- IrGe [Pnma]: DFT (PBEsol) electrical resistivity due to phonon scattering at 300 K along the least resistive direction, with spin-orbit interaction 24.58 uOhm cm, anisotropy of the resistivity tensor (largest/smallest eigenvalue) with spin-orbit effects 3.96, Ziman electron-phonon resistivity at 77 K with SOC 9.03 uOhm cm, relative temperature coefficient of the electron-phonon resistivity, d(ln ρ)/dT, at 300 K with spin-orbit coupling (SOC) 0.347 % per K, Drude scattering time τ at 300 K (with SOC) 5.5 fs, Drude plasma frequency ω_p from PBEsol with SOC 4.50 eV